DFT results

Within HSE06, Si substituting for C in Ti4AuZnC2 [P-6m2] (1 in 8) is found to have a D(E) averaged from about 0.4 eV below to about 0.4 eV above E_F of 0.487 states/eV per atom.